{"formula": "Si", "case": "Au(Si)–F(i) pair, charge 0, spin 1, about Cs symmetry, nucleus: Si with 4 Si at 2.36 Å, 3.72 Å from the atom with the most spin, mean of 2 alike", "xc": "hybrid DFT (HSE06)", "remark": "the ground state is unsure", "net spin on the atom (in its Voronoi cell) [electrons]": 0.022, "net s spin on the atom (in its PAW sphere) [electrons]": 0.002, "net p spin on the atom (in its PAW sphere) [electrons]": 0.007, "net d spin on the atom (in its PAW sphere) [electrons]": 0.001}
{"formula": "4H-SiC", "sg": "P63mc", "case": "Mg on Si's site, 4H polytype, charge +1, spin 3/2, on the quasi-cubic site of Si, about C3v symmetry, nucleus: Si with 4 C at 1.86 to 1.88 Å, 1.86 Å from the atom with the most spin, mean of 6 alike", "xc": "hybrid DFT (HSE06)", "net spin on the atom (in its Voronoi cell) [electrons]": 0.002, "net s spin on the atom (in its PAW sphere) [electrons]": -0.003, "net p spin on the atom (in its PAW sphere) [electrons]": -0.004, "net d spin on the atom (in its PAW sphere) [electrons]": 0.009}